Computed values

SOGGA predicts that a magnesium atom occupying an indium lattice site (Mg_{In}) in Ag2 In1 Y5 (#140) (1 in 4) has a density of states within about 0.4 eV of the Fermi energy of 1.276 states/eV per atom.

HSE12s gives L12 Pt3In (#221) a density of states within about 0.4 eV of the Fermi energy of 0.570 states/eV per atom.

optB88-vdW gives ordered Hf0.25Ti0.75Zr2N (#12) a density of states within about 0.4 eV of the Fermi energy of 0.746 states/eV per atom.

r²SCAN+SOC gives a neutral argon interstitial (Ar_{i}) in Mg3 Ru1 Sc4 (#123) (32-atom cell) a density of states within about 0.4 eV of the Fermi energy of 0.712 states/eV per atom.

r²SCAN-L gives a neutral strontium vacancy (V_{Sr}) (site 1 of 2) in Hf1 Nb2 O9 Sr3 (#123) (30-atom cell) a density of states within about 0.4 eV of the Fermi energy of 0.187 states/eV per atom.

r²SCAN+D3(BJ) predicts that a neutral zirconium vacancy (V_{Zr}) (site 4 of 4) in C1 Ga4 N3 Zr8 (#164) (48-atom cell) has a density of states within about 0.4 eV of the Fermi energy of 0.343 states/eV per atom.

HISS gives LaW8C9 (R3m) (far pair) a density of states within about 0.4 eV of the Fermi energy of 0.261 states/eV per atom.

PBEsol gives a copper atom occupying an iron lattice site (Cu_{Fe}) in full-Heusler Co2FeAl (12.5% Cu) a density of states within about 0.4 eV of the Fermi energy of 0.519 states/eV per atom, a spin polarization near the Fermi level of -6.87 %, a M_tot per cell of 33.89 μB and a maximum local spin moment of 2.731 μB.

HSE06 predicts that As1 P2 Sb3 Sc6 (#12) has a density of states within about 0.4 eV of the Fermi energy of 0.142 states/eV per atom.

PBEsol predicts that Cd2 Mg1 Se5 Sn2 (#8) (remark: doubtful: it relaxed to a cell whose proportions differ from the given one's by over 8%) has a density of states within about 0.4 eV of the Fermi energy of 0.080 states/eV per atom.

HSEsol predicts that a neutral zinc vacancy (V_{Zn}) (site 2 of 2) in ordered Ba0.5Sr0.5Zn (#160) (28-atom cell) has a density of states within about 0.4 eV of the Fermi energy of 0.810 states/eV per atom.

r2SCAN predicts that Ir1 Ni1 Pt4 Si4 (#6) has a density of states within about 0.4 eV of the Fermi energy of 0.386 states/eV per atom.